With r2SCANh, we obtain for monoclinic BaTiS₃ (barium titanium sulfide) (space group Cc, no. 9) a calculated band gap of 1.2 eV. In experiments on BaTiS3 (hexagonal, P63cm), the band gap is 0.3 eV (approximate value). With HSE06, we obtain for LiCd2GaTe4 (space group I-42m) a calculated band gap of 2.1 eV. Calculations on monoclinic Hg₂OS (space group P2₁/c, no. 14) with r2SCAN+rVV10 yield a calculated band gap of 0.4 eV. With r2SCAN, we obtain for cubic V₈Ru₁₆ZnGe₇ (space group Fm3̄m, no. 225) a calculated band gap of 0.0 eV.